Calculated properties

We ran RPBE ΔSCF on r2SCAN+rVV10 geometries on a surface Cu atom (bonded to 8 Cu, and to Cl of the adsorbate; 0.1 Å above the adsorbate-free surface's top heavy atom; one of 6 alike) beside reacted SiCl4 (split into Cl3Si (on Cu) and Cl (on Cu)) on bare Cu(100) (coverage 0.99 per nm²) (remark: its lab check passed, but had no case like this; other products may be lower) and found that its Cu 2p3/2 binding energy (referenced to the Fermi level, calibrated to one measured line) is 932.49 eV and its Cu 2p3/2 binding energy shift relative to the substrate peak is -0.32 eV.
We ran HSE06 ΔSCF on r2SCAN+rVV10 geometries on a surface Cu atom (bonded to O, and to C of the adsorbate; 0.6 Å below the adsorbate-free surface's top heavy atom) beside reacted Hf(MeCp)2Me(OMe) (split into C13H17HfO (on O) and CH3 (on Cu)) on clean (111) surface of Cu2O (adsorbate coverage of 0.81 per nm²) (remark: its lab check passed, but had no case like this; another termination may be more stable; the surface is metastable, as it has a lower form; includes a rearrangement of the slab; its calibration, in a metal, may not carry over; other products may be lower; less sure for a transition metal in a compound) and found that its Cu 2p3/2 core ionization energy (relative to the vacuum level of the surface with no adsorbate, calibrated using one experimental peak) is 937.43 eV.